Calculated properties

r2SCAN on r2SCAN+rVV10 geometries predicts that an F atom (bonded to Ta; F-Ta 1.88 Å; one of 4 alike) of intact adsorbed TaF5 on bare Cu(111) (coverage 1.14 per nm²) has a Bader charge of F (ground state) of -0.66 e, a Bader charge of F (with the core hole, counting its charge) of 0.00 e and an adsorbate's gain of Bader electrons with the core hole (which overstates the charge transfer) of 0.57. r2SCAN on r2SCAN+rVV10 geometries gives an F atom (in a molecule with no bond to the surface; bonded to Cl; F-Cl 1.66 Å) of intact adsorbed ClF3 on Ir(111) surface with a 1/4 ML (2×2) oxygen overlayer in fcc hollow sites (surface coverage 0.98 nm⁻²) (remark: partly dissociated, with a bond stretched by over 18%; at best metastable, as a reacted form is lower; a charge-transfer final state, so the main line may lie higher) a Bader charge of F (with the core hole, counting its charge) of 0.05 e and an adsorbate's gain of Bader electrons with the core hole (which overstates the charge transfer) of 0.90. DFT (r2SCAN) gives F at a vacancy trap on the Si sublattice of ruthenium monosilicide (Pm-3m, No. 221) (F coordinated by 8 Ru and 6 Si) a Bader charge of F of -0.77 e and a Bader volume of F of 9.1 Å³. r2SCAN on r2SCAN+rVV10 geometries predicts that an F atom (no bond to the surface; accepting 3 H bonds from N) of reacted XeF2 (split into Xe (with no bond to the surface), F (with no bond to the surface) and F (on Al)) on AlN(0001) slab with a mixed top termination of 75% Al–NH₂ and 25% Al–NH₃ (surface coverage 1.00 nm⁻²) (remark: the slab has an unscreened polarization field; other products may be lower) has a Bader charge of F (ground state) of -0.81 e, a Bader charge of F (with the core hole, counting its charge) of -0.01 e and an adsorbate's gain of Bader electrons with the core hole (which overstates the charge transfer) of 0.19. r2SCAN on r2SCAN+rVV10 geometries gives an F atom (in CF; bonded to C) of reacted CF2 (split into CF (on Ni and Si) and F (on Si)) on pristine NiSi(010) in the Pnma setting with b as the smallest lattice parameter (surface coverage 0.89 nm⁻²) (remark: the thin slab distorts; the surface is metastable, as it has a lower form; other products may be lower) a Bader charge of F (ground state) of -0.65 e, a Bader charge of F (with the core hole, counting its charge) of 0.01 e and an adsorbate's gain of Bader electrons with the core hole (which overstates the charge transfer) of 0.72. r2SCAN on r2SCAN+rVV10 geometries predicts that an F atom (in a molecule with no bond to the surface; bonded to Cl; accepting an H bond from O; one of 2 alike) of intact adsorbed ClF3 on amorphous SiO₂ with 4.1 OH groups/nm² (surface coverage 0.69 nm⁻²) (remark: one small patch, and a learned potential made the glass; the surface is metastable, as it has a lower form) has a Bader charge of F (ground state) of -0.54 e, a Bader charge of F (with the core hole, counting its charge) of 0.05 e, an adsorbate's gain of Bader electrons with the core hole (which overstates the charge transfer) of 0.17 and a range of the initial-state F 1s shifts over the like atoms (highest less lowest) of 0.49 eV. r2SCAN on r2SCAN+rVV10 geometries gives an F atom (in F4Mo; bonded to Mo; accepting an H bond from O; one of 4 alike) of the adsorbed product of the step O-H* + O-MoF5* → (O)2MoF4* + HF (earlier: MoF6 binds at O-H and loses F as HF) on hydroxylated alpha-phase Al₂O₃ (0001) with 15.3 × 10¹⁴ bridging OH groups per cm² (surface coverage 0.73 nm⁻²) (remark: the product may have lower forms) a Bader charge of F (ground state) of -0.65 e, a Bader charge of F (with the core hole, counting its charge) of 0.01 e, an adsorbate's gain of Bader electrons with the core hole (which overstates the charge transfer) of 0.36 and a range of the initial-state F 1s shifts over the like atoms (highest less lowest) of 0.41 eV. DFT (r2SCAN) gives a Fᵢ center in diamond-cubic germanium (Fd-3m, No. 227) (at the measured lattice, charge +1, atom: F with 2 Ge at 1.90 Å, part of the defect) a Bader charge of F (ground state) of -0.76 e. r2SCAN on r2SCAN+rVV10 geometries predicts that an F atom (bonded to Mo) of intact adsorbed MoF6 on TiSi₂(001) (Strukturbericht C54, clean surface) (surface coverage 0.64 nm⁻²) (remark: the thin slab distorts; the surface is metastable, as it has a lower form; partly dissociated, with a bond stretched by over 18%; at best metastable, as a reacted form is lower; a bond of the surface opens) has a Bader charge of F (ground state) of -0.59 e, a Bader charge of F (with the core hole, counting its charge) of 0.03 e and an adsorbate's gain of Bader electrons with the core hole (which overstates the charge transfer) of 0.78. DFT (r2SCAN) predicts that a nearest-neighbor Hᵢ–O_F pair in calcium fluoride (Fm-3m, No. 225) (charge 0, atom: F with 4 Ca at 2.33 to 2.43 Å and 1 O at 2.69 Å, 2.3 Å from the defect) has a Bader charge of F (ground state) of -0.85 e and a change in the Bader charge of F (from the perfect crystal) of 0.00 e. r2SCAN on r2SCAN+rVV10 geometries predicts that an F atom (bonded to Si, and to Hf of the surface; one of 2 alike) of intact adsorbed SiF4 on hydroxylated monoclinic HfO₂(-111) surface (2.3 terminal OH/nm², 2.3 bridging OH/nm²) (surface coverage 0.76 nm⁻²) has a Bader charge of F (ground state) of -0.83 e, a Bader charge of F (with the core hole, counting its charge) of -0.04 e, an adsorbate's gain of Bader electrons with the core hole (which overstates the charge transfer) of 0.18 and a range of the initial-state F 1s shifts over the like atoms (highest less lowest) of 0.33 eV. r2SCAN on r2SCAN+rVV10 geometries predicts that an F atom (bonded to Si of the surface; F-surface Si 1.61 Å) of reacted XeF2 (split into Xe (with no bond to the surface) and 2 × F (on Si)) on a-Si₃N₄ with 4.3 NH₂ sites and 4.3 NH sites per nm² of surface (surface coverage 0.86 nm⁻²) (remark: one small patch, and a learned potential made the glass; the surface is metastable, as it has a lower form; other products may be lower) has a Bader charge of F (ground state) of -0.86 e, a Bader charge of F (with the core hole, counting its charge) of -0.04 e and an adsorbate's gain of Bader electrons with the core hole (which overstates the charge transfer) of 0.17.